Calculated properties

We ran r²SCAN on Zn₃TeO₆ (trizinc tellurate) [R3̄, No. 148] and found that its energy above the convex hull is 30 meV atom⁻¹, its cohesion energy is 3.82 eV/atom, its D_calc is 6.22 g/cm³ and its ΔEf with SOC is -1.435 eV/atom. We ran r²SCAN on gold antimonide (AuSb) [Fm3̄m, No. 225] and found that its real part of the relative permittivity at 633 nm is -23 and its ε″(633 nm) is 18. When MgRh₆Ge₃P [P6̄m2, No. 187] is calculated with r²SCAN, the average Bader volume of Mg is 6.5 Å^3, the average Bader volume of Rh is 16.5 Å^3, the average Bader volume of Ge is 14.7 Å^3 and the average Bader volume of P is 11.7 Å^3. When PbHfGe2O7 [C2] is calculated with r²SCAN, the electron effective mass m* is 1.60 m0. When MgTaPd14 [P4/mmm] is calculated with r²SCAN, the imaginary dielectric function ε2 (interband only) at 3 eV is 14 and the imaginary dielectric function ε2 (interband only) at 5 eV is 5.8. We ran r2SCAN+U+rVV10 on Bi₂FeO(SeO₃)₂Cl₃ [P2₁/m, No. 11] and found that its net magnetic moment μ is 0.0 μB/atom. We ran r2SCAN+rVV10 on potassium cerium hafnium sulfide (K₄Ce₃HfS₈) [R3̄m, No. 166] and found that its magnetic moment on the hafnium atom is 0.04 Bohr magnetons. We ran r2SCAN+U on thallium iron tin fluoride (Tl₂FeSnF₆) [Pmmn, No. 59] and found that its average Bader volume of Tl is 30.5 Å^3, its average Bader volume of Fe is 9.5 Å^3, its average Bader volume of Sn is 22.5 Å^3 and its average Bader volume of F is 14.6 Å^3.